Computed values

r2SCAN on r2SCAN+rVV10 geometries predicts that a surface W atom (bonded to 10 W, and to N and Ta of the adsorbate; 0.2 Å above the adsorbate-free surface's top heavy atom; one of 2 alike) beside intact adsorbed Ta(NMe2)5 on uncovered (110) face of tungsten (adsorbed at a surface density of 0.88 × 10¹⁴ per cm²) (remark: partly dissociated, with a bond stretched by over 18%; at best metastable, as a reacted form is lower) has a Bader effective charge of tungsten in the ground state of 0.15 e, a Bader atomic charge q(W) in the core-hole final state, hole charge counted of -0.45 e and a full span of initial-state W 4f7/2 XPS shifts within the set of like atoms (highest − lowest) of 0.06 eV.